DFT results

| crystal | space group | case | functional | remark | result |
|---|---|---|---|---|---|
| Ca3Si8H | R-3m | (0001) surface | r2SCAN | on (0001), O next to Ca, H to Ca and Si | Ea(H2O* dissociation, r2SCAN) 0.53 eV; ETS(H2O dissociation, r²SCAN) -0.02 eV |
| rhombohedral Co3 Pd2 Ru1 | R3m | (0001) face | r2SCAN | on the second side of (0001), next to Pd | Ea(H2O* dissociation, r2SCAN) 1.53 eV; r2SCAN H2O(g) dissociative chemisorption barrier 1.25 eV; DFT-r2SCAN energy of side-by-side H2O dissociation products 0.83 eV; ETS(H2O dissociation, r²SCAN) 1.25 eV |
| orthorhombic B1 C1 Nb2 | Cmcm | (0 1 0) face | r2SCAN | on the Nb side of (010), O nearest to Nb, H to B | Ea(H2O* dissociation, r2SCAN) 0.16 eV; ETS(H2O dissociation, r²SCAN) -0.84 eV |
| Ru2ZnSn | P63/mmc | (11-20) surface | r2SCAN | on (11−20), O next to Zn, H to Ru | Ea(H2O* dissociation, r2SCAN) 0.43 eV; ETS(H2O dissociation, r²SCAN) -0.06 eV |
| monoclinic C10 Hf15 Pb6 | C2/m | (0 0 1) face | r2SCAN | on (001), next to Pb | Ea(H2O* dissociation, r2SCAN) 1.85 eV; r2SCAN H2O(g) dissociative chemisorption barrier 1.75 eV; DFT-r2SCAN energy of side-by-side H2O dissociation products 1.41 eV; ETS(H2O dissociation, r²SCAN) 1.75 eV |
| tetragonal C3 Nb2 Ta1 | I4/mmm | (0 0 1) face | r2SCAN | on the TaC side of (001), O next to Ta, H to C and Ta | Ea(H2O* dissociation, r2SCAN) 0.60 eV; ETS(H2O dissociation, r²SCAN) -0.07 eV |
| Nb3Sb | Pm-3n | (100) surface | r2SCAN | on (100), next to Nb | Ea(H2O* dissociation, r2SCAN) 0.37 eV; ETS(H2O dissociation, r²SCAN) -0.45 eV; DFT-r2SCAN energy of side-by-side H2O dissociation products -2.31 eV |
| orthorhombic Ir1 W1 | Pmma | (1 0 0) face | r2SCAN | on the first side of (100), O next to W, H to Ir and W | Ea(H2O* dissociation, r2SCAN) 0.44 eV; DFT-r2SCAN energy of side-by-side H2O dissociation products -1.40 eV; ETS(H2O dissociation, r²SCAN) -0.32 eV |
| monoclinic Nb4 Rh17 Te4 | Cm | (1 0 0) face | r2SCAN | on the Rh side of (100), next to Rh | Ea(H2O* dissociation, r2SCAN) 1.04 eV; r2SCAN H2O(g) dissociative chemisorption barrier 0.75 eV; DFT-r2SCAN energy of side-by-side H2O dissociation products 0.43 eV; ETS(H2O dissociation, r²SCAN) 0.75 eV |
| orthorhombic Al1 Cu2 Pt4 Zn1 | Cmmm | (0 1 1) face | r2SCAN | on (011), O next to Al, H to Pt | Ea(H2O* dissociation, r2SCAN) 0.45 eV; ETS(H2O dissociation, r²SCAN) -0.23 eV |
| orthorhombic WP | - | (1 0 1) face | r2SCAN | on (101), O next to W, H to P and W | Ea(H2O* dissociation, r2SCAN) 0.61 eV; ETS(H2O dissociation, r²SCAN) -0.16 eV |
| orthorhombic Al5 Ir6 Zn1 | Cmmm | (2 0 1) face | r2SCAN | on (201), nearest to Al and Ir | Ea(H2O* dissociation, r2SCAN) 0.48 eV; DFT-r2SCAN energy of side-by-side H2O dissociation products -1.47 eV; ETS(H2O dissociation, r²SCAN) -0.05 eV |
| monoclinic As6 Cu1 Ga1 Mg1 Sn3 | P2_1 | (0 0 1) face | r2SCAN | on (001), O next to Mg, H to As | Ea(H2O* dissociation, r2SCAN) 0.62 eV; DFT-r2SCAN energy of side-by-side H2O dissociation products -0.53 eV |
| monoclinic As5 S1 Sc6 | C2/m | (1 0 -1) face | r2SCAN | on (10−1), O next to Sc, H to As and Sc | Ea(H2O* dissociation, r2SCAN) 0.90 eV; r2SCAN H2O(g) dissociative chemisorption barrier 0.07 eV; DFT-r2SCAN energy of side-by-side H2O dissociation products -0.05 eV; ETS(H2O dissociation, r²SCAN) 0.07 eV |
| Ni12Ga4B | Im-3m | (111) surface | r2SCAN | on the B side of (111), O next to B, H to B and Ni | Ea(H2O* dissociation, r2SCAN) 0.32 eV; ETS(H2O dissociation, r²SCAN) -0.2 eV |
| trigonal Hf2 N3 Sc1 | P-3m1 | (10-12) face | r2SCAN | on (10−12), O next to Sc, H to N and Sc | Ea(H2O* dissociation, r2SCAN) 0.21 eV; ETS(H2O dissociation, r²SCAN) -0.48 eV |